Ag2Se in No. 63 by r²SCAN => Ag 4d orbital occupancy per atom 9.8, occupied Ag 4d band centre relative to the VBM -3.96 eV, Se 4p orbital occupancy per atom 4.8, occupied Se 4p band centre relative to the VBM -3.14 eV